Computed values

Crystal, Theory, Remark, Rate per path of hopping on the terrace (25 °C) [s⁻¹], Rate per path of hopping on the terrace (100 °C) [s⁻¹], Rate per path of hopping on the terrace (250 °C) [s⁻¹], Rate per path of hopping on the terrace (400 °C) [s⁻¹]
isolated Sb adatom on Ru(0001) at an A step (square microfacet), transition-state theory on r2SCAN+rVV10 with PBEsol's prefactor, this method missed its lab check on barriers; the slab's magnetism may be an artefact, 5.9e+08, 3e+09, 1.9e+10, 5.3e+10
isolated Hf adatom on Ir(111) at an A step (square microfacet), transition-state theory on PBEsol with r2SCAN+rVV10's prefactor, the same calculation in r2SCAN+rVV10 missed its lab check on barriers, 59000, 1.9e+06, 1e+08, 9.5e+08
adsorbed Hf monomer at a type-B step (triangular microfacet) on Ag(111), transition-state theory on r2SCAN+rVV10, "this method missed its lab check on barriers; a lower route may have been missed; the adatom is metastable, as it's lower once it enters or rearranges the surface; only a scale, as the barrier is under 3 kT", 2e+11, 3e+11, 4.6e+11, 5.9e+11